Calculated properties

one H$_{2}$O molecule on a suspended h-BN monolayer with an H-passivated 13-atom hole (three rings sharing one B), one H on each of its 9 rim atoms by rev-vdW-DF2 on r2SCAN+rVV10 geometries (remark: r2SCAN+rVV10 missed its lab check on the few such cases measured; partly strain, at r2SCAN+rVV10's lattice constant) → through-plane migration barrier (physisorbed state → TS) 0.013 eV